First-principles data

HSE06 run on α-Al2O3 (R-3c), interstitial Rh, charge +2, spin 1/2, about Ci symmetry, nucleus: O with 4 Al at 1.90 to 2.10 Å and 1 Rh at 2.01 Å, 2.01 Å from the atom with the most spin, mean of 4 alike finished: oxygen-17 hyperfine interaction tensor eigenvalue closest to zero = -7.31 MHz, ¹⁷O principal hyperfine coupling constant (middle by magnitude) = -7.52 MHz, ¹⁷O A-tensor eigenvalue of largest magnitude = -15.9 MHz, core-polarisation term of the isotropic ¹⁷O HFCC = 1.22 MHz
r²SCAN with semicore states run on amorphous indium gallium oxide with an atomic In:Ga ratio of 3:1, In atom (bonded to 6 O at 2.09 to 2.43 Å), defect-free quenched configuration #7 (remark: such values missed their lab check, which had only other elements; a learned potential made the glass) finished: ¹¹⁵In quadrupolar coupling constant C_Q = -241 MHz
HSE06 run on HfZrO4 (Pc, monoclinic), nearest-neighbor O(i)–W(Hf) pair, polar orthorhombic phase, Hf and Zr in alternate (001) planes, charge -2, spin 1, about C1 symmetry, nucleus: Hf with 7 O at 2.04 to 2.25 Å, 3.59 Å from the atom with the most spin finished: spin density integrated over the atom's Voronoi cell = 0.003 electrons, d-projected spin magnetization within the atom's PAW sphere = 0.002 electrons
r2SCAN run on polar orthorhombic (Pca21) Hf0.5Zr0.5O2, uniform switching through the tetragonal structure, (011) film, ε_biax = 0%, one quasirandom Hf16Zr16O64 cell (remark: the same calculation in r2SCAN+rVV10 missed its lab check; real films switch at far lower fields) finished: homogeneous-switching coercive field from the path's steepest slope, forward = 14.1 MV/cm, intrinsic coercive field from the maximum slope of the switching path, backward = 14.0 MV/cm
RPBE//r²SCAN+rVV10 run on β-ZrF4(100) surface, reaction Zr(N2H4)2* + 4 F* → Zr vacancy + ZrF4(N2H4)2(g) at a top Zr atom (originally bonded to 6 F), cell area 1.54 nm² (remark: not checked against measurements; a state may be metastable) finished: etch product desorption energy = 0.44 eV
optB88-vdW//rev-vdW-DF2 run on H abstraction from CH3CH(CH3)OH* to give CH3CH(CH3)O* and H* on Ru(0001) bearing 1.3 PhEt per nm², 1.59 nm² cell, PhEt: ethylbenzene (remark: the same calculation in rev-vdW-DF2 missed its lab check on clean surfaces' barriers; any barrier to entering the layer is left out) finished: apparent activation energy relative to the gas-phase reactant = -0.26 eV
binary-encounter-Bethe (BEB) theory on G0W0 levels//ωB97X-D3(BJ) run on gaseous Se(iPr)2, name: diisopropylselenium (remark: not checked against measurements) finished: total ionisation cross section σ_ion for 70 eV electrons = 22.8 Å², total ionisation cross section σ_ion for 100 eV electrons = 21.7 Å², total ionisation cross section σ_ion for 200 eV electrons = 16.7 Å², total ionisation cross section σ_ion for 500 eV electrons = 9.59 Å², total ionisation cross section σ_ion for 1000 eV electrons = 5.75 Å²
ωB97X-D3(BJ) run on transition state of the gas-phase protolysis Ru(Me-amd)2(CO)2 + HCOOH → Ru(Me-amd)(HCOO)(CO)2 + HMe-amd, singlet path; HMe-amd: N,N'-dimethylacetamidine, Me-amd: N,N'-dimethylacetamidinate finished: r(Ru–N) for the bond being broken = 2.10 Å, breaking-bond Ru-N MBO = 0.63, r(H–O) for the bond being broken = 1.52 Å, breaking-bond H-O MBO = 0.34, length of the developing ruthenium–oxygen bond = 2.98 Å, MBO of the forming Ru–O bond = 0.11